Simulation summary

harmonic transition-state theory on optB88-vdW//rev-vdW-DF2 run on the reaction CHNH* → CH* + NH* on Pt(111) (remark: the same calculation in rev-vdW-DF2 missed its lab check on barriers) finished: log10 k_f(200 °C) in s⁻¹ = -6.2, log10 k_f(300 °C) in s⁻¹ = -2.9, log10 k_f(400 °C) in s⁻¹ = -0.6, log10 of the backward rate constant in site⁻¹ s⁻¹ at 300 °C and unit coverages = -4.9